First-principles data

We ran r²SCAN molecular dynamics on the recoil ejection of Ge from the surface of Ge(100)-(2×1), with one Cl on each dimer atom (kick along the outward normal to the Ge atom, which has 4 Ge-Ge bonds to the surface and lies 3.28 Å below the highest atom, 1.28 nm² cell at 0 K, one trajectory after a recoil of 10.42 eV) and found that its normal translational energy En of Ge at time 9.99 fs is 9.19 eV, its normal translational energy En of Ge at time 21.59 fs is 6.81 eV, its normal translational energy En of Ge at time 34.85 fs is 5.20 eV, its normal translational energy En of Ge at time 49.47 fs is 3.98 eV, its normal translational energy En of Ge at time 65.48 fs is 3.26 eV and its normal translational energy En of Ge at time 82.36 fs is 2.84 eV.